DFT results

Task: estimate the r2SCAN shifted to the HSE06 gap result for Sr$_3$MgRe$_2$N$_6$ (space group P$\bar{3}$m1).
Answer: long-wavelength refractive index 2.36, high-frequency dielectric constant 5.57, n(589 nm) 2.53, Δn(λ → ∞) 0.119, birefringence at a wavelength of 589 nm 0.124 and threshold energy for direct absorption of 1 per micrometer 2.29 eV

Task: estimate the r2SCAN+rVV10 result for UO2F2 (space group R-3m).
Answer: principal EFG component V$_{zz}$ at the F site -5.49 ×10²¹ V/m² and EFG asymmetry parameter η at the F site 0.00

Q: What does r2SCAN give for NiZn7 (space group Fm-3m)?
A: The reflectance (λ = 450 nm) is 63 %, the reflectance (λ = 550 nm) is 64 %, the reflectance (λ = 633 nm) is 72 % and the reflectance (λ = 650 nm) is 73 %.

Q: What does r2SCAN give for Hf$_4$Ni$_2$Ga$_5$ (space group P2/m)?
A: The reflectance (λ = 450 nm) is 52 %, the reflectance (λ = 550 nm) is 52 %, the reflectance (λ = 633 nm) is 52 % and the reflectance (λ = 650 nm) is 53 %.

Task: estimate the r2SCAN result for LaMg$_9$Al$_3$ (space group C2/m).
Answer: imaginary part of the interband dielectric function at 0.5 eV 97, imaginary part of the interband dielectric function at 0.75 eV 80, imaginary part of the interband dielectric function at 1 eV 65, imaginary part of the interband dielectric function at 1.25 eV 56, imaginary part of the interband dielectric function at 1.5 eV 44 and imaginary part of the interband dielectric function at 2 eV 23

Task: estimate the r2SCAN result for Ag6CuSe4 (space group I-42m).
Answer: N(E$_F$) 0.30 per eV per atom

Q: What does r2SCAN+rVV10 give for BaPtAs (space group P$\bar{6}$m2)?
A: The imaginary part of the interband dielectric function at 0.5 eV is 0.43, the imaginary part of the interband dielectric function at 0.75 eV is 1.7, the imaginary part of the interband dielectric function at 1 eV is 2.2, the imaginary part of the interband dielectric function at 1.25 eV is 15, the imaginary part of the interband dielectric function at 1.5 eV is 24 and the imaginary part of the interband dielectric function at 2 eV is 7.1.

Q: What does r2SCAN give for Zn$_3$GaCr$_8$S$_{16}$ (space group R3m)?
A: The ΔE$_f$ is -1.0 eV atom⁻¹.

Q: What does r2SCAN+rVV10 give for SrPuO2I (space group P21/m)?
A: The net spin moment is 0.0 Bohr magnetons per atom.

Q: What does r2SCAN+rVV10 shifted to the HSE06 gap give for Na$_2$PaBr$_6$ (space group P$\bar{3}$1c)?
A: The ordinary refractive index at 589 nm is 1.78 and the refractive index along the c axis at 589 nm is 1.76.

Task: estimate the r2SCAN result for Sr$_2$Cu$_2$Sn$_3$ (space group Cmcm).
Answer: reflectance (λ = 450 nm) 51 %, reflectance (λ = 550 nm) 54 %, reflectance (λ = 633 nm) 50 % and reflectance (λ = 650 nm) 49 %

Task: estimate the r2SCAN+rVV10 result for K3Li3MgI8 (space group R-3m).
Answer: volume per atom 35 Å³ per atom

Task: estimate the r2SCAN result for ZnBe$_2$S$_3$ (space group Fdd2).
Answer: Zn 3d electron count per atom (filled states) 10, Zn 3d-band center vs. VBM (occupied states) -6.06 eV, S 3p electron count per atom (filled states) 4.7 and S 3p-band center vs. VBM (occupied states) -2.70 eV

Q: What does r2SCAN give for MgSc$_2$Zr$_3$N$_6$ (space group C2/m)?
A: The real part of the dielectric function at 633 nm is -0.28 and the imaginary part of the relative permittivity at 633 nm is 0.80.

Task: estimate the r2SCAN+rVV10 result for Ba$_2$CaBi$_2$ (space group Cmc2$_1$).
Answer: energy separation between the two highest valence bands 0.01 eV

Q: What does r2SCAN give for Y$_2$CuZn (space group P4/mmm)?
A: The hyperbolic bandwidth is 0.00 eV and the average imaginary part of the interband relative permittivity (800–2500 nm) is 26.

Q: What does r2SCAN+rVV10 give for AgPb$_2$BrCl$_4$ (space group C2/m)?
A: The density of states effective mass for electrons is 1.0 m_0, the effective conduction band density of states (300 K) is 2.6e+19 cm^-3, the energy of the next conduction band above the lowest one is 0.24 eV, the hole mass is 1.8 m_0, the hole DOS effective mass is 5.7 m_0 and the effective density of states at the valence band edge at room temperature is 3.4e+20 cm^-3.

Task: estimate the r2SCAN result for WNi$_{14}$Ga (space group P4/mmm).
Answer: avg. Bader charge (W) 0.79 e, avg. Bader charge (Ni) -0.09 e and avg. Bader charge (Ga) 0.51 e

Q: What does r2SCAN give for antiperovskite TlCa3N?
A: The small-sphere absorption in water over the 400–700 nm range is 20 μm²/μm³ and the small-sphere absorption in water over the 700–1350 nm range is 19 μm²/μm³.

Q: What does r2SCAN+rVV10 give for KCd$_5$Cl$_{11}$ (space group C2/m)?
A: The principal EFG component V$_{zz}$ at the K site is 1.72 ×10²¹ V/m², the EFG asymmetry parameter η at the K site is 0.81, the K quadrupolar coupling constant C$_Q$ (absolute value) is 2.50 MHz and the position of the highest-frequency peak in the potassium NQR spectrum is 1.38 MHz.

Task: estimate the HSE06 result for LiSr2US5 (space group Cmc21).
Answer: calculated minimum direct band gap 2.12 eV

Task: estimate the HSE06 result for BaHgBr$_4$ (space group I4$_1$/a).
Answer: calculated bandgap energy 3.5 eV

Q: What does r2SCAN give for MgHf$_2$CoIr$_2$Al$_2$ (space group P$\bar{4}$m2)?
A: The partial DOS of Hf 5d states at E$_F$ per eV and Hf atom is 0.56, the partial DOS of Co 3d states at E$_F$ per eV and Co atom is 0.44, the partial DOS of Ir 5d states at E$_F$ per eV and Ir atom is 0.25 and the partial DOS of Al 3p states at E$_F$ per eV and Al atom is 0.26.

Q: What does r2SCAN give for Mg$_3$Pd$_4$Bi (space group R$\bar{3}$m)?
A: The C$_{11}$ is 161 GPa, the C$_{12}$ is 73.7 GPa, the C$_{13}$ is 77.0 GPa, the C$_{33}$ is 146 GPa, the C$_{44}$ is 29.5 GPa and the C$_{14}$ is -19.2 GPa.

Q: What does r2SCAN+rVV10 give for C$_7$H$_{12}$Ag$_3$N$_3$O$_6$S (space group P$\bar{1}$)?
A: The C$_{44}$ is 11.0 GPa, the C$_{55}$ is 20.0 GPa, the C$_{66}$ is 11.8 GPa, the C$_{14}$ is 2.4 GPa, the C$_{15}$ is 23.4 GPa and the C$_{16}$ is 7.9 GPa.

Task: estimate the r2SCAN result for ScPtAuIn (space group F$\bar{4}$3m).
Answer: small-sphere absorption in water over the 400–700 nm range 27 μm²/μm³ and small-sphere absorption in water over the 700–1350 nm range 3.1 μm²/μm³

Q: What does r2SCAN+rVV10 shifted to the HSE06 gap give for C$_6$H$_{16}$BrN (space group P2$_1$)?
A: The threshold energy for direct absorption of 1 per micrometer is 6.56 eV, the calculated absorption onset relative to the band gap is 0.07 eV, the threshold energy for direct absorption of 10 per micrometer is 6.89 eV, the direct optical absorption coefficient α at λ = 589 nm is 0.00 per μm and the ideal solar cell efficiency for a 0.5 μm thick absorber with direct absorption only is 0.0 %.

Task: estimate the r2SCAN result for Zr4AlN2 (space group Cmcm).
Answer: partial DOS of Zr 4d states at E$_F$ per eV and Zr atom 0.54, partial DOS of Al 3p states at E$_F$ per eV and Al atom 0.14 and partial DOS of N 2p states at E$_F$ per eV and N atom 0.067

Q: What does r2SCAN+rVV10 give for BeB$_2$H$_6$ (space group Ibam)?
A: The principal EFG component V$_{zz}$ at the Be site is -0.68 ×10²¹ V/m², the EFG asymmetry parameter η at the Be site is 0.14, the Be quadrupolar coupling constant C$_Q$ (absolute value) is 0.874 MHz, the position of the highest-frequency peak in the beryllium NQR spectrum is 0.438 MHz, the principal EFG component V$_{zz}$ at the B site is 0.70 ×10²¹ V/m² and the EFG asymmetry parameter η at the B site is 1.

Task: estimate the r2SCAN result for Hf$_2$Zr$_3$Zn (space group P4/mmm).
Answer: plasma energy 4.18 eV, √⟨v_F²⟩ 3.38 ×10⁵ m/s, figure of merit ρ$_{0λ}$ 10.5 ×10⁻¹⁶ Ω m², min. plasma freq. 3.52 eV, max. plasma freq. 4.47 eV and ρ$_{0λ}$ along the best axis 8.87 ×10⁻¹⁶ Ω m²

Q: What does HSE06 give for Ni$_{14}$AlP (space group P4/mmm)?
A: The calculated bandgap energy is 0.0 eV.

Task: estimate the r2SCAN result for CaLa$_2$In$_3$ (space group P$\bar{3}$m1).
Answer: small-sphere absorption in water over the 400–700 nm range 19 μm²/μm³ and small-sphere absorption in water over the 700–1350 nm range 4.7 μm²/μm³